Simulation summary

At the optB86b-vdW on r2SCAN geometries level, vacancy-assisted Fe migration in OsAl in Pm-3m (Os-site substitutional–vacancy pair, vacancy also on the Os site) (remark: the same calculation in r2SCAN missed its lab check; an upper bound) shows a Q at fixed vacancy concentration of 2.59 eV. At the r²SCAN level, vacancy-assisted Sb migration in tantalum diboride in P6/mmm (Ta-site substitutional–vacancy pair, vacancy also on the Ta site) (remark: this method missed its lab check; the ideal crystal is unstable in this method) shows a Q at fixed vacancy concentration of 4.93 eV. At the PBEsol on r2SCAN geometries level, vacancy-assisted Na migration in rhodium monosilicide in Pnma (substitutional on the Si site, paired with a Si vacancy, b < a < c setting) (remark: the same calculation in r2SCAN missed its lab check) shows a Q at fixed vacancy concentration of 0.69 eV. At the RPBE on r2SCAN geometries level, Nb migration by the vacancy mechanism in Ti2N in P42/mnm (on Ti's site, paired with a vacancy of Ti) (remark: the same calculation in r2SCAN missed its lab check) shows a Q at fixed vacancy concentration of 2.57 eV.